Zr5Ga2Sb (Fmmm), neutral Ga-on-Sb antisite defect (Ga_{Sb}), 32-atom cell by HSE06 → electronic DOS in a window of about ±0.4 eV centered on the Fermi energy 0.874 states/eV per atom
YbRu2P2 (I4/mmm), neutral Ru-on-P antisite, 25-atom cell by r2SCAN (remark: doubtful: the average over energy may be far from the value at the Fermi level itself, and can even change the other way) → electronic DOS in a window of about ±0.4 eV centered on the Fermi energy 2.009 states/eV per atom
Ni5AlS2 (I4/mmm) by rev-vdW-DF2 → electronic DOS in a window of about ±0.4 eV centered on the Fermi energy 0.582 states/eV per atom
Pd3In (Pm-3m), Sb dopant on an In site (Sb_{In}), 1 in 8 by PBEsol → electronic DOS in a window of about ±0.4 eV centered on the Fermi energy 0.705 states/eV per atom
Si6CGe5 (Pm), As substituting for Ge (site 2 of 5), 1 in 20 by GFN1-xTB (tight binding) → electronic DOS in a window of about ±0.4 eV centered on the Fermi energy 0.098 states/eV per atom
CuAuO2 (I4122), Sn substituting for Au, 1 in 8 by r2SCAN → electronic DOS in a window of about ±0.4 eV centered on the Fermi energy 0.467 states/eV per atom
Ta5Si3N (P63/mcm), neutral Ta vacancy (8-fold site), 36-atom cell by PBEsol → electronic DOS in a window of about ±0.4 eV centered on the Fermi energy 0.391 states/eV per atom
TaWN (P4/nmm) by HISS → electronic DOS in a window of about ±0.4 eV centered on the Fermi energy 0.215 states/eV per atom
potassium hexabromoosmate (K2OsBr6) (Fm-3m), S dopant on a Br site (S_{Br}), 16.7% S by r2SCAN+SOC (remark: doubtful) → electronic DOS in a window of about ±0.4 eV centered on the Fermi energy 0.199 states/eV per atom, largest magnitude of the atomic orbital moment μ_L 0.196 Bohr magnetons
Zr6CoIn2 (P-62m), Ta dopant on a Zr site (Ta_{Zr}) (13-fold site), 1 in 18 by PBEsol → electronic DOS in a window of about ±0.4 eV centered on the Fermi energy 1.091 states/eV per atom
La3Ru2 (R-3c) by HSE06 → electronic DOS in a window of about ±0.4 eV centered on the Fermi energy 0.439 states/eV per atom
VCu5Al2 (Pmmm), neutral Al vacancy defect (Va_{Al}) (site 2 of 2), 32-atom cell by r2SCAN+rVV10 → electronic DOS in a window of about ±0.4 eV centered on the Fermi energy 0.352 states/eV per atom, net spin magnetisation per cell 0.000 Bohr magnetons, maximum local spin moment 1.987 Bohr magnetons
Sc4Rh2PtGa (R-3m) by HSE06 → electronic DOS in a window of about ±0.4 eV centered on the Fermi energy 0.386 states/eV per atom
Cu4O3 (I4_1/amd), Br dopant on an O site (Br_{O}) (site 1 of 2), 1 in 12 by PBEsol (remark: doubtful: it relaxed to a cell whose proportions differ from the given one's by over 8%) → electronic DOS in a window of about ±0.4 eV centered on the Fermi energy 0.485 states/eV per atom, spin polarization near the Fermi level -2.49 %, net spin magnetisation per cell 0.890 Bohr magnetons, maximum local spin moment 0.267 Bohr magnetons
La3NiAl5 (P-62m), Sn substituting for Al (6-fold site), 6.67% Sn by HISS+SOC → electronic DOS in a window of about ±0.4 eV centered on the Fermi energy 0.375 states/eV per atom
SrAuAl4Ge2 (R-3m), neutral Sr vacancy defect (Vac_{Sr}), 32-atom cell by r2SCAN → electronic DOS in a window of about ±0.4 eV centered on the Fermi energy 0.267 states/eV per atom
Cd2SnPbAs2Sb2 (C2) by TM → electronic DOS in a window of about ±0.4 eV centered on the Fermi energy 0.144 states/eV per atom
Cu15In4 (P4/mmm), Pd substituting for Cu (site 4 of 6), 3.33% Pd by PBEsol → electronic DOS in a window of about ±0.4 eV centered on the Fermi energy 0.316 states/eV per atom
ScHfIrPd (F-43m), neutral Hf-on-Ir antisite defect (Hf_{Ir}), 32-atom cell by optB88-vdW → electronic DOS in a window of about ±0.4 eV centered on the Fermi energy 0.790 states/eV per atom
famatinite Cu3SbS4 (I-42m), Ag substituting for Sb, 1 in 4 by r2SCAN-L → electronic DOS in a window of about ±0.4 eV centered on the Fermi energy 0.467 states/eV per atom
Hf4Mn2Ir4NiPtAl4 (I-42m) by HSE06 → electronic DOS in a window of about ±0.4 eV centered on the Fermi energy 0.208 states/eV per atom, alloy formation enthalpy from the P-4m2 parent compounds Hf2MnIr2NiAl2 and Hf2MnIr2PtAl2 -2.723 meV atom⁻¹
Ir4Cu (I4/m) by r2SCAN+SOC → electronic DOS in a window of about ±0.4 eV centered on the Fermi energy 0.894 states/eV per atom
CaMgY2Au4 (R-3m), Cd dopant on a Ca site (Cd_{Ca}), 1 in 4 by r2SCAN → electronic DOS in a window of about ±0.4 eV centered on the Fermi energy 0.507 states/eV per atom
Ni4Cu3Al7 (Amm2), Zn dopant on a Ni site (Zn_{Ni}) (site 3 of 4), 25% Zn by mBEEF → electronic DOS in a window of about ±0.4 eV centered on the Fermi energy 0.288 states/eV per atom